{"formula": "N2O", "sg": "Pnma", "xc": "HSE06+D3", "remark": "relaxed again to an a axis 7% longer than its try's, with a line 65% as strong at 137 cm⁻¹", "frequency of the strongest Raman line in HSE06 [cm⁻¹]": 95}
{"formula": "Bi2 Ni1 O6", "sg": "P312, No. 149", "xc": "HSE06 hybrid DFT", "frequency of the strongest Raman line in HSE06 [cm⁻¹]": 618, "scattering efficiency of the strongest Raman line above 50 cm⁻¹ in HSE06 [10⁻⁹ per cm and steradian]": 8992.6, "scattering efficiency of all the Raman lines above 50 cm⁻¹, longitudinal ones aside, in HSE06 [10⁻⁹ per cm and steradian]": 19789.9, "share of the strongest Raman line in the spectrum's area, in HSE06 [%]": 45, "highest vibration at Γ, without the longitudinal shift, in HSE06 [cm⁻¹]": 618}
{"formula": "popovite (Cu5O2(AsO4)2)", "xc": "HSE06 hybrid DFT", "remark": "with a line 85% as strong at 66 cm⁻¹", "frequency of the strongest Raman line in HSE06 [cm⁻¹]": 867}
{"formula": "Ge1 O4 Ti1", "sg": "I41/amd, No. 141", "xc": "HSE06 hybrid DFT", "remark": "with a line 87% as strong at 280 cm⁻¹", "frequency of the strongest Raman line in HSE06 [cm⁻¹]": 145}
{"formula": "InAl2N3", "sg": "Cmc21", "xc": "HSE06 hybrid DFT", "remark": "with a line 82% as strong at 444 cm⁻¹", "frequency of the strongest Raman line in HSE06 [cm⁻¹]": 564}
{"formula": "IrPTe", "sg": "Pbca", "xc": "HSE06+D3", "remark": "with a line 78% as strong at 176 cm⁻¹", "frequency of the strongest Raman line in HSE06 [cm⁻¹]": 185}
{"formula": "AuSiP", "sg": "R3m", "xc": "HSE06+D3", "remark": "with a line 85% as strong at 506 cm⁻¹", "frequency of the strongest Raman line in HSE06 [cm⁻¹]": 585}
{"formula": "Ge1 Nb1 O4", "sg": "I41/amd, No. 141", "xc": "HSE06 hybrid DFT", "remark": "with a line 69% as strong at 209 cm⁻¹", "frequency of the strongest Raman line in HSE06 [cm⁻¹]": 934}
{"formula": "ZrGeO4", "sg": "I41/amd", "xc": "HSE06 hybrid DFT", "remark": "with a line 78% as strong at 195 cm⁻¹", "frequency of the strongest Raman line in HSE06 [cm⁻¹]": 381}
{"formula": "Cs1 Cu1 S4 Sm2", "sg": "Cmcm, No. 63", "xc": "HSE06 hybrid DFT", "remark": "with a line 74% as strong at 119 cm⁻¹", "frequency of the strongest Raman line in HSE06 [cm⁻¹]": 249}
{"formula": "Cr1 O4 Ta1", "sg": "I41md, No. 109", "xc": "HSE06 hybrid DFT", "remark": "with a line 73% as strong at 191 cm⁻¹", "frequency of the strongest Raman line in HSE06 [cm⁻¹]": 659}
{"formula": "Hf3 O8 Ti1", "sg": "I-42m, No. 121", "xc": "HSE06 hybrid DFT", "remark": "with a line 88% as strong at 60 cm⁻¹", "frequency of the strongest Raman line in HSE06 [cm⁻¹]": 317}